Calculations on atomic fluorine adsorbed on the Al-terminated (110) surface of Al3Ta with 2.9 preadsorbed iodine atoms per nm² (1.4 nm² cell) with rev-vdW-DF2 yield a shortest F–Al bond length between adsorbate and surface of 1.89 Å.